RPBE run on NdCoSi2 in Cmcm finished: ΔE_Cl* − ΔE_OH* from RPBE = -0.712 eV